Calculated properties

NaInS2 in R-3m | DFT-PBE | magnetic moment 0.0 μB/atom
Pt3Th3Sb4 in I-43d, No. 220 | r²SCAN+rVV10 | magnetic moment 0.0 μB/atom
NiHf4P in P4/mcc, No. 124 | DFT (r2SCAN) | magnetic moment 0.0 μB/atom
TlH5P2O8 in C2/c, No. 15 | r²SCAN+rVV10 | magnetic moment 0.0 μB/atom